Computed values

RbNiRuBr6 (P312) by r2SCAN+U+rVV10 shifted to the HSE06 gap -> ordinary-ray index of refraction at a wavelength of 589 nm 2.19, refractive index n_c at 589 nm 1.99